| Crystal | Space group | Theory | cv at 298 K [J/(g K)] |
|---|---|---|---|
| Cs₂MnSe₂ | Ibam, no. 72 | r2SCAN+rVV10 | 0.254 |